DFT results

formula; case; functional; lowest Wiberg bond index (WBI) among the Ga–carboxyl O bonds; largest Wiberg bond index between Ga and a carboxyl O of the ligand; WBI for the Ga–O_water bond
[Ga(C₃H₂O₄)₂(H₂O)₂]⁻(aq); "octahedral, singlet, ligand bound by 4 carboxyl O; ligand, in any protonation state: malonate"; ωB97M-V/SMD//B3LYP-D4 with no outer waters; 0.45; 0.47; 0.33